Calculated properties

With r2SCAN with HSE06 band edges, we obtain for Bi on Sc's site in BiScO3 (C2/c) (site 4c at 0.25 0.25 0) (remark: further charges may be stable) a classical barrier ΔE_b for non-radiative hole capture in the +1 charge state of 0.23 eV and a photoluminescence peak energy for radiative recombination of a valence-band hole with the defect in charge state +1 of 1.02 eV.